Simulation summary

With r2SCAN+rVV10, we obtain for polar orthorhombic (Pca21) ZrO2 with Tm on 12.5% of the cation sites and compensating vacancies on 3.12% of the O sites (stress-free, one quasi-random Zr28Tm4O62 cell) an εr^S (static, mean) of 30.3, a static dielectric constant along the long a axis at fixed strain of 24.9, an ε22(0), electronic plus ionic, at fixed strain of 27.4 and a static dielectric constant parallel to the polarization axis c at constant strain of 38.7. Calculations on a 4-atom Ni cluster on bare cubic TaN(100), distorted (lowest heaped or upright form) with GGA-PBEsol (remark: the heaped form may be barely stable, or a saddle; a soft, vacancy-free slab, unlike the real crystal) yield a shortest Ni-Ni distance in the cluster of 2.25 Å, a distance to the nearest surface N atom of 1.91 Å, a net atomic charge summed over the cluster, Bader method of -0.32 e, a total Hirshfeld spin moment of the cluster of 0.0 μ_B and an adhesion energy relative to the free cluster frozen in its supported geometry (positive = bound) of 8.22 eV.